## rhombohedral Lu2Pt8GaSb (R3m)
MACE-MPA-0 (machine-learned potential) results
volume per atom: 18.3 Å^3/atom

## trigonal GeSiCSn (P3m1)
GGA-PBEsol results
a: 3.687 Å
unit cell dimension c: 18.69 Å
ρ: 5.241 g/cm³
average nearest-neighbor distance ⟨dNN⟩: 2.159 Å

## orthorhombic InGaAlSb3 (Imm2)
PET-OMat-S (machine-learned potential) results
volume per atom: 32.2 Å^3/atom

## trigonal LaLuO3 (P3m1), in the LaScO3 lattice
r²SCAN results
bulk modulus B0: 173 GPa

## tetragonal NbAg (P4/nmm), -1% equibiaxial strain in (001)
r²SCAN results
N(E) within ~0.2 eV of EF: 0.746 states/eV per atom
mean magnitude of the group velocity on the Fermi surface: 4.255 10⁵ m/s
energy difference ΔE with respect to the unstrained lattice: 2.499 meV per atom
average in-plane stress (tensile positive): -2.325 GPa

## Ni3Sn2Sb2 (C2/m)
PET-OMat-S (machine-learned potential) results
isotropic shear modulus μ (Hill approximation): 39.18 GPa
aggregate Young's modulus Y (VRH): 103.3 GPa
Poisson's ratio (Voigt–Reuss–Hill average): 0.318
polycrystalline longitudinal sound velocity: 4.171 km/s
polycrystalline transverse sound velocity: 2.155 km/s
Debye temperature (elastic): 271.7 K

## Nb3MoS8 (Pmm2)
r2SCAN+rVV10 results
remark: doubtful
N(E) within ~0.4 eV of EF: 0.544 states/eV per atom

## trigonal BiGa2N3 (P3m1)
MACE-MPA-0+D3(BJ) (machine-learned potential) results
E_form: -0.14 eV per atom

## orthorhombic PbSiO4 (Cmmm)
GGA-PBE results
computed electronic band gap: 0.00 eV

## GeSe, two-dimensional crystal
GGA-PBEsol results
valence band maximum below the vacuum level: 4.62 eV

## rhombohedral Mo6SbTe8 (R-3)
GGA-PBEsol results
volume per atom: 24.0 Å^3/atom

## monoclinic HfZr2TaSe8 (C2/m)
PBE+D3(BJ) results
volume per atom: 23.3 Å^3/atom